Calculated properties

- β-gallium oxide, Mn incorporated on the Ga sublattice, most favourable atomic arrangement for each defect charge: r2SCAN meta-GGA (remark: not checked against measurements) transition level ε(0/-1) measured from the VBM 2.87 eV, pressure dependence of the (0/-1) level above E_V, d(E_T − E_V)/dP 36 meV/GPa, d(E_C − E_T)/dp, 0/-1 level 9 meV/GPa
- elementary step CHCHCCH* + * → CHCCHC* + H* on Ru(10-11): RPBE//rev-vdW-DF2 energy barrier for the surface reaction from the adsorbed initial state 0.52 eV
- a-SiO2 (4.1 OH/nm²), reaction [CH3O3S]* + Hf(NMe2)4 → NMe2* + [CH3O3S]Hf(NMe2)3 (Hf(NMe2)4 = tetrakis(dimethylamido)hafnium) at a full inhibitor layer of methanesulfonic acid (bound by MeSO3H + OH* → CH3SO3* + H2O; 3.4 per nm²), less one molecule per cell,, in-plane cell area 1.45 nm²: ωB97M-V//r2SCAN+rVV10 (remark: not checked against measurements; one patch of a glass that a learned potential made; the separated products may be too high; the slab has a lower form) overall reaction energy, separated reactants to separated products -0.73 eV
- gaseous ScCl3(NH3), name: amminetrichloroscandium: ωB97M-V without VV10//ωB97X-D3(BJ) (remark: not checked against measurements) static electronic polarizability (α_xx + α_yy + α_zz)/3 13.0 Å3
- B solute atom at the [1-10]-axis Σ3 symmetric tilt CSL boundary on the (111) plane of bcc Mo, solute concentration at the boundary of 1 atom/0.69 nm²: r2SCAN meta-GGA (remark: not checked against measurements) free surface segregation energy of an interstitial solute relative to bulk Mo, solute left in place on cleaving (< 0 when bound) -1.87 eV
- amorphous Ga-Zn oxide (Ga:Zn = 5:1), Ga atom (bonded to 4 O at 1.79 to 1.88 Å), defect-free, quenched sample 1: r2SCAN with semicore states (remark: such values missed their lab check; a learned potential made the glass; the sign means little, as η is near 1) C_Q (e²qQ/h) of ⁷¹Ga 17.0 MHz
- C2H4-adsorbed hydroxylated m-ZrO2 (-111) surface, 4.5 bridging OH groups/nm², undissociated, 0.75 molecules/nm²: rev-vdW-DF2//r2SCAN+rVV10 (remark: not checked against measurements) E_ad (negative values indicate attraction to the surface) -0.45 eV
- Si-substituted Pbca Hf0.5Zr0.5O2 (antipolar orthorhombic), Si/(all cations) = 6.25%, polar-phase (001) in-plane lattice, ε_∥ = -1%, this phase in its lowest-energy epitaxial orientation, single quasirandom Hf15Zr15Si2O64 supercell: r2SCAN+rVV10 mean Si charge state from Bader partitioning, positive for electron loss 3.27 e, mean Hf charge state from Bader partitioning, positive for electron loss 2.73 e, mean Zr charge state from Bader partitioning, positive for electron loss 2.69 e, mean O charge state from Bader partitioning, positive for electron loss -1.37 e
- NH/γ-TiAl(110) (Al-terminated), slab cell with a surface area of 1.37 nm²: rev-vdW-DF2 (remark: not checked against measurements; the surface itself rearranges) mean formation energy per adsorbate at 13.1 per nm², against NH3(g) and H2(g) -0.87 eV, mean formation energy per adsorbate at 17.5 per nm², against NH3(g) and H2(g) -0.73 eV
- HO2⁻-mediated Si–H bond oxidation of the SiGe model cluster Si(GeH3)3–H in aqueous solution, stepwise oxidative pathway, 1 M etchant, 3 added explicit waters: ωB97M-V/SMD//B3LYP-D4 (remark: this method missed its lab check; probably too high, as this functional overestimates saddles with a long O-O bond) Gibbs free energy barrier at 25 °C (largest rise from the reactants or any preceding minimum) 94.2 kJ mol⁻¹, log10(k_Eyring/s⁻¹) per bond at 25 °C with 1 mol/L etchant -3.7, log10 of the bimolecular Eyring rate constant per bond (L mol⁻¹ s⁻¹, 25 °C, dilute limit) -3.7
- amorphous InGaZnO4, O atom (bonded to 2 In and 2 Zn; 3.33 Å from the defect) at an O vacancy (charge +2; the missing O was bonded to 1 In, 1 Ga and 1 Zn; nearest metals Zn at 2.0 Å, Ga at 2.3 Å, In at 2.5 Å, Ga at 3.1 Å and Ga at 3.3 Å): r2SCAN meta-GGA (remark: not checked against measurements; a learned potential made the glass; without the cell's charged background, about 0.2 eV higher per unit of positive charge; with the core hole its sign may differ) initial-state O 1s binding energy relative to the average for oxygen in the defect-free film 0.19 eV, initial-state chemical shift of the O 1s XPS binding energy from the same atom's defect-free value 0.48 eV
- 4H-silicon carbide, Au incorporated on the Si sublattice, Si_h site, net magnetic moment 2 μB when the charge is +1 and 3 μB when it is 0: r2SCAN meta-GGA (remark: such values missed their lab check) 0 K emission peak width (FWHM) for capture of a CBM electron by the +1 charge state 0.32 eV
- Co adatom on Co(1 ML)/Cu(111), pseudomorphic: transition-state theory on RPBE with PBEsol's prefactor (remark: not checked against measurements; the added element's arrangement is assumed; only a scale, as the barrier is under 3 kT) hop frequency per pathway in the easiest direction at 100 °C 1.5e+11 s⁻¹, hop frequency per pathway in the easiest direction at 250 °C 3.5e+11 s⁻¹, hop frequency per pathway in the easiest direction at 400 °C 5.6e+11 s⁻¹
- silicon (Si), substitutional Sn atom adjacent to H at an interstitial site, charge 0, spin 1/2, about C3v symmetry, nucleus: Si with 4 Si at 2.35 to 2.36 Å, 6.02 Å from the atom with the most spin, mean of 3 alike: r2SCAN on HSE06 geometries (remark: this charge is never the stable one; sensitive to the k-mesh) N↑ − N↓ in the atom's Voronoi cell 0.012 electrons
- La–Y co-doped polar o-phase ZrO2 (Pca2_1) with La on 6.25% and Y on 6.25% of cation sites, compensated by vacancies on 3.12% of O sites, zero stress, one Zr28La2Y2O62 special quasirandom structure (SQS): r2SCAN meta-GGA (remark: not checked against measurements; the polar phase is strongly distorted) ⟨ε_∞⟩ 4.88
- wurtzite Al0.75Sc0.25N with La on 16.7% of the cation sites, (0001) film at -1% biaxial strain, one quasi-random Al28Sc12La8N48 cell, uniform polarization reversal through the layered hexagonal structure: DFT (PBEsol) (remark: the same calculation in r2SCAN+rVV10 missed its lab check; real films switch at far lower fields) homogeneous-switching coercive field from the path's steepest slope, forward 26.7 MV/cm, E_c,int from the path's maximum slope, backward direction 28.1 MV/cm
- third intermediate in the aqueous cleavage of the Si-Ge bond of SiH2(GeH3)-GeH3 (a cluster model of SiGe) by HF2⁻ with NH4⁺, 3 further explicit waters, etchant at 1 mol/L, its parts already together, associative path; at this point: with the bond broken and a new group on the center: B3LYP-D4/C-PCM Si–Ge(leaving group) distance 5.800 Å
- clean Si(001)-2×1, reaction C2H2(g) → C2H2* (addition to dangling bonds; one C atom bonds to each site) at neighbouring atoms of two dimers in one row (bare Ge and bare Ge), 2.36 nm² cell: r2SCAN+rVV10 TS bond distance C-Ge, shorter of the two bonds formed in the reaction 2.17 Å, TS bond distance C-Ge, longer of the two bonds formed in the reaction 3.17 Å, minimum possible magnitude of the imaginary frequency at the saddle point 128 cm^-1
- gaseous tetrakis(dimethylamido)zirconium (Zr(NMe2)4), Zr atom (bonded to 4 N), isolated gas-phase molecule: HSE06 ΔSCF on r2SCAN+rVV10 geometries (remark: its lab check passed, but lacked some of these elements; its calibration, in a metal, may not carry over; less sure for a transition metal in a compound) binding energy E_b of the zirconium 3d5/2 level with respect to the vacuum level on a scale anchored to one measured peak 185.22 eV
- beta-silicon nitride, Ir incorporated on the Si sublattice: r2SCAN with HSE06 band edges (remark: spin-orbit coupling matters here, and is left out; less sure for a partly filled d or f shell; a charge may not be stable; the carriers may be the host's own; the host's gap may be too narrow) transition level ε(+2/+1) measured from the VBM 0.11 eV, transition level ε(+2/+1) measured down from the CBM 5.66 eV
- gas-phase reaction IrHF2 → IrF + HF: CCSD(T)//PBE0-D3(BJ) (remark: not checked against measurements; the saddle lies below the separated products; the program warned about an electronic state) enthalpy of activation, ΔH‡, at T = 298 K for one step 149.6 kJ mol⁻¹
- pyridine adsorbed on TiN(111), with a full layer of O in the places of the next N, and H on one O in three, coverage 1.08 per nm², intact: rev-vdW-DF2 (remark: not checked against measurements; an idealized termination) E_ad (negative values indicate attraction to the surface) -0.78 eV
- reaction Si(SiH3)2(OH)-SiH3 + H2O (Si-Si cleavage, aqueous, Si cluster model), no further explicit waters, etchant at 1 mol/L, direct path with no adduct: ωB97M-V/SMD//B3LYP-D4 (remark: this method missed its lab check; the change with temperature is unreliable) Gibbs free energy barrier at 80 °C (largest rise from the reactants or any preceding minimum) 151.6 kJ mol⁻¹, base-10 logarithm of the per-bond Eyring rate (s⁻¹) in neat water at 80 °C -9.6, Gibbs free energy barrier at 160 °C (largest rise from the reactants or any preceding minimum) 159.2 kJ mol⁻¹, base-10 logarithm of the per-bond Eyring rate (s⁻¹) in neat water at 160 °C -6.2
- free-standing slab model of the anatase (I41/amd) TiO2 (001) surface containing 6 cation layers, 2×2 cell, with 3 × (O replaced by 2 F) on each face per 57 Å² cell: r2SCAN+rVV10 (remark: not checked against measurements) average net cation charge from Bader analysis in cation layer 1 from the surface, mean of both surfaces 2.41 e, average net cation charge from Bader analysis in cation layer 2 from the surface, mean of both surfaces 2.36 e, average net cation charge from Bader analysis in cation layer 3 from the surface, mean of both surfaces 2.36 e